Simulation summary

Compound  Symmetry  Case  Theory  Remark  Result
cubic AlAs  F-43m  primary knock-on arsenic atom, 4-fold coordinated by Al, 144 atoms in the cell, 0 K, knock-on direction ≈3° from [111] and 68° from an outward bond vector, Al atom 4.2 Å ahead and 2.1 Å off that line, one run with recoil energy 14.3 eV  r²SCAN  not checked against measurements  potential energy over the perfect crystal's (at the trajectory's highest frame) 12.05 eV
WSe2  -  primary knock-on selenium atom, 2H, PKA with 3 W neighbours, 150 atoms, T = 0 K, r2SCAN+rVV10 lattice, direction [-0.18 -0.82 1 0.12], 50° from the closest bond vector, passing 0.8 Å from the W atom 4.1 Å ahead, one run with E_PKA = 51.4 eV  r2SCAN molecular dynamics  -  potential energy over the perfect crystal's (at 6.07 fs) 2.91 eV; potential energy over the perfect crystal's (at 8.15 fs) 5.06 eV; potential energy over the perfect crystal's (at 12.47 fs) 9.79 eV; potential energy over the perfect crystal's (at 18.24 fs) 15.24 eV; potential energy over the perfect crystal's (at 27.93 fs) 26.58 eV; potential energy over the perfect crystal's (at 41.49 fs) 15.35 eV
InGaZnO4  -  recoiling O atom, layered, Ga/Zn-ordered structure, axes b < a < c, bonded to 3 In and 1 Zn, 182-atom cell at 0 K, kicked along [-0.12 -1 0.98], 48° from pointing at a bonded neighbour, on a line that passes 0.6 Å from the Ga atom 4.5 Å ahead, one trajectory after a recoil of 15.7 eV  r2SCAN molecular dynamics  may be off, as a trajectory didn't conserve energy well  potential energy over the perfect crystal's (at 2.45 fs) 0.80 eV; potential energy over the perfect crystal's (at 4.09 fs) 2.09 eV; potential energy over the perfect crystal's (at 5.76 fs) 3.79 eV; potential energy over the perfect crystal's (at 8.39 fs) 6.34 eV; potential energy over the perfect crystal's (at 12.41 fs) 7.62 eV; potential energy over the perfect crystal's (at 18.44 fs) 7.24 eV
SiC  P63mc  recoiling Si atom, 4H polytype, on one of the polytype's inequivalent sites, bonded to 4 C, 192-atom cell at 0 K, kicked about 3° off [000-1], 68° from pointing at a bonded neighbour, on a line that passes 0.2 Å from the C atom 3.1 Å ahead, one trajectory after a recoil of 42.8 eV  r²SCAN  not checked against measurements  potential energy over the perfect crystal's (at the trajectory's highest frame) 30.74 eV